formula & system & functional & remark & result \\
\hline
TiN(111), with a full layer of O in the places of the next N, and H on one O in three & reaction O-H* + HfCl4 → O-HfCl3* + HCl, 0.93 nm² cell, gas at 10 Pa & transition-state theory on optB88-vdW//r2SCAN+rVV10 & r2SCAN+rVV10 missed its lab check on sticking probabilities; a higher saddle may lie on the way; other bonds change too & decadic logarithm of the reverse reaction rate constant, k in s⁻¹, at 250 °C 6.1; log10 γ (γ = reaction probability per collision) at 250 °C 0.0 \\
clean ruthenium (0001) surface & reaction Ru(chd)(CO)3 → Ru(chd)(CO)2* + CO* (Ru(chd)(CO)3 = tricarbonyl(1,3-cyclohexadiene)ruthenium) at a full inhibitor layer of trimethoxy(propyl)silane (bound by Si(nPr)(OMe)3 → SiC6H15O3* + ½ H2; 1.9 per nm²), less one molecule per cell,, at a gas pressure of 10 Pa, in a 1.57 nm² simulation cell & transition-state theory on optB88-vdW//r2SCAN+rVV10 & not checked against measurements; an unconfirmed saddle; with estimated vibrations & decadic logarithm of the reverse reaction rate constant, k in s⁻¹, at 250 °C 8.5; log10 γ (γ = reaction probability per collision) at 250 °C 0.0 \\
clean molybdenum (110) surface & reaction Mo(CO)6 → Mo(CO)5* + CO* at a full inhibitor layer of benzotriazole (bound by benzotriazole → C6H5N3*; 2.0 per nm²), at a gas pressure of 10 Pa, in a 1.54 nm² simulation cell & transition-state theory on r2SCAN+rVV10 & not checked against measurements; a higher saddle may lie on the way; from a constrained structure, not a true saddle; the inhibitors move aside, over an unknown barrier; with estimated vibrations & decadic logarithm of the reverse reaction rate constant, k in s⁻¹, at 250 °C 4.8; log10 of the forward turnover frequency in s⁻¹ at 250 °C, neglecting the reverse reaction 4.2 \\
bare C54-TiSi2(001) & reaction RuCp2 → C10H9Ru* + H* (by C-H scission, with further changes of bonds; RuCp2 = bis(cyclopentadienyl)ruthenium), 1.57 nm² cell, gas at 10 Pa & transition-state theory on optB88-vdW//r2SCAN+rVV10 & r2SCAN+rVV10 missed its lab check on sticking probabilities; a higher saddle may lie on the way; other bonds change too; the slab has a lower form & decadic logarithm of the reverse reaction rate constant, k in s⁻¹, at 250 °C 3.6; log10 γ (γ = reaction probability per collision) at 250 °C 0.0 \\
a-HfO$_2$ (6.7 OH/nm²) & reaction O-H* + Hf(MeCp)2Me(OMe) → O-Hf(MeCp)2(OMe)* + CH4 (Hf(MeCp)2Me(OMe) = methoxo(methyl)bis(methylcyclopentadienyl)hafnium) at a full inhibitor layer of butylphosphonic acid (bound by BuPO3H2 + OH* → PC4H10O3* + H2O; 3.3 per nm²), less one molecule per cell,, at a gas pressure of 10 Pa, in a 1.19 nm² simulation cell & transition-state theory on r2SCAN+rVV10 & not checked against measurements; a product has no bond to the surface, and might desorb; a surface atom is drawn up, over an unknown barrier; an unconfirmed saddle; one patch of a glass that a learned potential made; with estimated vibrations & decadic logarithm of the reverse reaction rate constant, k in s⁻¹, at 250 °C 1.3 \\
disordered RuO$_2$ on Ru(0001) with an OH density of 3.8 nm⁻² (ruthenium native-oxide model) & reaction O-H* + Ru(tmm)(CO)3 → O-Ru(CO)3(tmm·H)* (Ru(tmm)(CO)3 = tricarbonyl(trimethylenemethane)ruthenium) at a full inhibitor layer of bis(dimethylamino)dimethylsilane (bound by SiMe2(NMe2)2 + H* → SiC4H12N* + C2H7N; 1.9 per nm²), less one molecule per cell,, at a gas pressure of 10 Pa, in a 1.57 nm² simulation cell & transition-state theory on r2SCAN+rVV10 & not checked against measurements; from a constrained structure, not a true saddle; one patch of a glass that a learned potential made; other bonds change too; the true top may be higher; with estimated vibrations & decadic logarithm of the reverse reaction rate constant, k in s⁻¹, at 250 °C 2.3 \\
fluorine-functionalized amorphous SiO$_2$ at a coverage of 4.1 F/nm² & reaction RuO4 → RuO4 (which only trades O with the surface, and is left with no bond to it), at a gas pressure of 10 Pa, in a 1.45 nm² simulation cell & transition-state theory on ωB97M-V//r2SCAN+rVV10 & r2SCAN+rVV10 missed its lab check on sticking probabilities; a product has no bond to the surface, and might desorb; its electronic state is in doubt; one patch of a glass that a learned potential made; other bonds change too; the slab has a lower form; with estimated vibrations & decadic logarithm of the reverse reaction rate constant, k in s⁻¹, at 250 °C -9.3 \\
clean tungsten (110) surface & reaction nPrCOOH → C4H7O2* + H* (by C-H scission; nPrCOOH = butanoic acid), at a gas pressure of 10 Pa, in a 1.13 nm² simulation cell & transition-state theory on optB88-vdW//r2SCAN+rVV10 & r2SCAN+rVV10 missed its lab check on sticking probabilities & decadic logarithm of the reverse reaction rate constant, k in s⁻¹, at 250 °C 6.4; log10 γ (γ = reaction probability per collision) at 250 °C 0.0 \\